Computed values

r2SCAN molecular dynamics run on Cl-covered α-cristobalite SiO₂(101) (4.9 Cl atoms/nm²), recoil ejection of O from the surface, T = 0 K, cell area A = 1.63 nm², E_recoil = 11.28 eV, outward and ⊥ surface, O bound to 2 substrate Si atoms, height −1.87 Å relative to the topmost atom, single trajectory finished: net upward shift of the oxygen atom 90.35 fs into the trajectory = 3.51 Å, net upward shift of the oxygen atom 117.35 fs into the trajectory = 4.04 Å, net upward shift of the oxygen atom 141.35 fs into the trajectory = 4.50 Å
r2SCAN molecular dynamics run on uncovered (-111) face of ZrO₂ in the monoclinic phase, recoil ejection of O from the surface, 10.6 eV O recoil perpendicular to and away from the surface, outermost site, 2 O–Zr surface bonds, cell area 1.33 nm², 0 K, one run finished: net upward shift of the oxygen atom 4.9 fs into the trajectory = 0.54 Å, net upward shift of the oxygen atom 10.56 fs into the trajectory = 1.07 Å, net upward shift of the oxygen atom 16.35 fs into the trajectory = 1.51 Å, net upward shift of the oxygen atom 24.68 fs into the trajectory = 2.03 Å, net upward shift of the oxygen atom 34.19 fs into the trajectory = 2.54 Å, net upward shift of the oxygen atom 44.9 fs into the trajectory = 3.05 Å